* AlTaO4 (C2/m): mBJ calculated Eg^dir 5.596 eV
* CdZnTe2 (R3m): HSE06@PBE calculated Eg^dir 1.589 eV
* Lu2GaAlO6 (Cm): GGA-PBEsol calculated Eg^dir 3.487 eV
* SbSBr (Pnma): HSE06@PBE calculated Eg^dir 2.545 eV; vs lab value: optical gap = 2.2 eV (approximate, light absorption)